Compound; Space group; System; Theory; Volume per atom [Å³ per atom]
LiPd2FeO4; C2/m; (010) in-plane biaxial strain of +1%; DFT (PBEsol); 10